Simulation summary

Within r2SCAN shifted to the HSE06 gap, Li4YPu3S8 (space group R-3m) is found to have a RI (long-wavelength limit) of 2.42, an electronic dielectric constant of 5.87, a refractive index n (λ = 589 nm) of 2.85, a Δn(λ → ∞) of 0.255, a Δn(589 nm) of 0.536 and an absorption threshold for vertical transitions at α = 1 μm⁻¹ of 2.12 eV.

Bi$_3$Sr$_6$Sb (space group #14) was studied in r2SCAN+rVV10 shifted to the HSE06 gap, where its RI (long-wavelength limit) equals 2.99, its electronic dielectric constant equals 8.96, its refractive index n (λ = 589 nm) equals 3.66, its Δn(λ → ∞) equals 0.070, its Δn(589 nm) equals 0.444 and its absorption threshold for vertical transitions at α = 1 μm⁻¹ equals 1.05 eV.

K2Ag2PaSe4 (space group C2/m) was studied in r2SCAN+rVV10 shifted to the HSE06 gap, where its RI (long-wavelength limit) equals 2.34, its electronic dielectric constant equals 5.50, its refractive index n (λ = 589 nm) equals 2.48, its Δn(λ → ∞) equals 0.140, its Δn(589 nm) equals 0.181 and its absorption threshold for vertical transitions at α = 1 μm⁻¹ equals 2.22 eV.

KTlFe2Cl8 (space group C2/m) was studied in r2SCAN+U+rVV10 shifted to the HSE06 gap, where its RI (long-wavelength limit) equals 1.79, its electronic dielectric constant equals 3.21, its refractive index n (λ = 589 nm) equals 1.86, its Δn(λ → ∞) equals 0.065, its Δn(589 nm) equals 0.077 and its Abbe number (ν$_d$) equals 14.

Within r2SCAN+rVV10 shifted to the HSE06 gap, AlSiAsSe (space group #156) is found to have a RI (long-wavelength limit) of 2.80, an electronic dielectric constant of 7.83, a refractive index n (λ = 589 nm) of 3.09, a Δn(λ → ∞) of 0.250, a Δn(589 nm) of 0.277 and an absorption threshold for vertical transitions at α = 1 μm⁻¹ of 2.52 eV.

Within r2SCAN+rVV10 shifted to the HSE06 gap, AgHg2I (space group R3m) is found to have a RI (long-wavelength limit) of 3.00, an electronic dielectric constant of 8.98, a refractive index n (λ = 589 nm) of 3.04, a Δn(λ → ∞) of 0.097, a Δn(589 nm) of 0.106 and an absorption threshold for vertical transitions at α = 1 μm⁻¹ of 0.85 eV.

TcLa$_2$O$_5$ (space group #87) was studied in r2SCAN shifted to the HSE06 gap, where its RI (long-wavelength limit) equals 2.39, its electronic dielectric constant equals 5.71, its refractive index n (λ = 589 nm) equals 2.59, its Δn(λ → ∞) equals 0.149, its Δn(589 nm) equals 0.092 and its absorption threshold for vertical transitions at α = 1 μm⁻¹ equals 1.96 eV.

TcHg$_2$O$_2$F$_4$ (space group #12) was studied in r2SCAN+rVV10 shifted to the HSE06 gap, where its RI (long-wavelength limit) equals 2.28, its electronic dielectric constant equals 5.21, its refractive index n (λ = 589 nm) equals 2.48, its Δn(λ → ∞) equals 0.907, its Δn(589 nm) equals 1.126 and its absorption threshold for vertical transitions at α = 1 μm⁻¹ equals 2.41 eV.

CoLiFr$_2$F$_6$ (space group #12) was studied in r2SCAN+U shifted to the HSE06 gap, where its RI (long-wavelength limit) equals 1.59, its electronic dielectric constant equals 2.51, its refractive index n (λ = 589 nm) equals 1.60, its Δn(λ → ∞) equals 0.032, its Δn(589 nm) equals 0.036 and its Abbe number (ν$_d$) equals 46.

VKRbSeS$_2$ (space group #12) was studied in r2SCAN+rVV10 shifted to the HSE06 gap, where its RI (long-wavelength limit) equals 2.14, its electronic dielectric constant equals 4.59, its refractive index n (λ = 589 nm) equals 2.37, its Δn(λ → ∞) equals 0.316, its Δn(589 nm) equals 0.529 and its absorption threshold for vertical transitions at α = 1 μm⁻¹ equals 2.15 eV.

Within r2SCAN shifted to the HSE06 gap, CuP3O9 (space group Cc) is found to have a RI (long-wavelength limit) of 1.93, an electronic dielectric constant of 3.71, a refractive index n (λ = 589 nm) of 2.21, a Δn(λ → ∞) of 0.168, a Δn(589 nm) of 0.355 and an absorption threshold for vertical transitions at α = 1 μm⁻¹ of 2.43 eV.

Within r2SCAN+rVV10 shifted to the HSE06 gap, KCdP (space group P4/nmm) is found to have a RI (long-wavelength limit) of 2.80, an electronic dielectric constant of 7.82, a refractive index n (λ = 589 nm) of 3.20, a Δn(λ → ∞) of 0.167, a Δn(589 nm) of 0.086 and an absorption threshold for vertical transitions at α = 1 μm⁻¹ of 1.40 eV.